First-principles data

HSE06 run on KTlH₂S₂ (I4/m, No. 87) finished: computed band gap = 2.74 eV